According to HSE06 hybrid DFT, the (11-20) surface of Hf4SnC2Se in P-6m2 (5.0 Å film) (remark: doubtful: it includes the strain energy of another functional's geometry) has a γ_surf of 2.19 J/m2.
At the GGA-PBEsol level, a (010)-oriented TiCu2 surface in Cmcm (9.0 Å thin film) shows a γ_surf of 1.87 J/m2.
According to r²SCAN+D3(BJ), a (001)-oriented K2SCl6 surface in C2/m (11.1 Å thin film) has a theoretical direct gap E_g,dir of 2.445 eV.
At the HSE06 hybrid DFT level, dysprosium oxyfluoride (DyOF) in R-3m shows a highest spin moment of any atom of 4.931 μ_B.
According to PBEsol+D3(BJ), neutral selenium on the germanium site in SnGeS2Se2 in P3m1 (24-atom supercell, referenced to the pure elements) (remark: doubtful: it includes the strain energy of another functional's geometry) has a defect formation energy of 0.89 eV.
According to HISS+SOC, a (110)-oriented Ba2Nb2O7 surface in C2/m (18.6 Å thin film) has a theoretical direct gap E_g,dir of 6.308 eV.
According to HSEsol, a (10-10)-oriented SrMg2Au4Al surface in R-3m (5.2 Å thin film) has a work function φ of 3.66 eV.
According to rVV10, an isolated sheet of Li2TeCl6 in P-31m (1L) has a hole effective mass m_h* harmonically averaged over directions of 2.370 m0.